Compound; Functional; Remark; Result
a-Hf32.8Mg4.9O46.1N16.2; r²SCAN; a learned potential made the glass; static dielectric constant 22.4
amorphous Ge20S46Te34; r2SCAN+rVV10; a learned potential made the glass; "density 3.936 g/cm³; Young's modulus 17.6 GPa; mean coordination 2.44; mean bond length 2.396 Å; formation energy -0.126 eV/atom"
a-Mg12.6Zn12.6Ga10Hf8.2O56.6; r2SCAN+rVV10; a learned potential made the glass; "density 5.749 g/cm³; Young's modulus 113 GPa; mean coordination of the cations 4.76; mean bond length 2.001 Å; formation energy -2.52 eV/atom"
amorphous Co40Fe40Cr10Nb10; r²SCAN; a learned potential made the glass; "density 8.149 g/cm³; mean coordination 12.7; mean bond length 2.612 Å; formation energy 0.145 eV/atom"